An O atom (bonded to 3 Ga; 2.97 Å from the defect) at an O vacancy (charge +2; the missing O was bonded to 3 Ga; nearest metals Ga at 2.3 Å, Ga at 2.3 Å, Ga at 2.9 Å, Zn at 3.0 Å and Ga at 3.0 Å) in a-In–Ga–Zn–O with cation ratio In:Ga:Zn = 1:4:1 was studied in r²SCAN (remark: not checked against measurements; a learned potential made the glass; includes a lasting rearrangement of the glass; without the cell's charged background, about 0.2 eV higher per unit of positive charge; with the core hole its sign may differ), where its O 1s XPS binding energy shift (initial-state approximation) referenced to the mean of all O sites in the defect-free film equals 0.14 eV and its initial-state O 1s core-level shift (CLS) from the same atom's binding energy in the pristine structure equals 0.01 eV.
The reaction La(PF3)* + PF3(g) → La(PF3)2* at a top La atom (originally bonded to 8 Cl) on LaCl3(10-10) (1.96 nm² cell) was studied in HSE06-D3(BJ)//r2SCAN+rVV10 (remark: not checked against measurements; a state may be metastable), where its reaction energy of ligand uptake equals 0.65 eV.
F-43m BP containing 6.7×10²⁰ cm⁻³ of Ge_B defects (1.56% of B sites) (neutral dopants in a periodic supercell, undoped r2SCAN lattice parameters, without SOC) was studied in LAK on r2SCAN geometries (remark: the same calculation in HSE06 missed its lab check), where its optical effective mass m*_opt from rigidly filling the undoped host's conduction band with as many electrons equals 0.378 m0 and its bare plasma frequency ωp of the pristine host under rigid-band n-type doping to the same carrier density equals 1.56 eV.
Within GGA-PBEsol, the band of the O-H stretch of OH bonded to Hf (the 2nd highest in wavenumber of 3 such; one mode per cell) at the reacting site before the step Hf-O-H* + AlMe3 → Hf-O-AlMe2* + CH4 (earlier: HfCl4 binds at O-H and loses Cl as HCl, then H2O replaces the grafted group's Cl with OH, releasing HCl (three times)) on (101) surface of α-cristobalite SiO2 with 4.9 Q³ silanols/nm² (supercell cross-section 1.6 nm²) (remark: not checked against measurements) is found to have an IR band intensity per simulation cell (electric field along the surface normal) of 0.8 km/mol.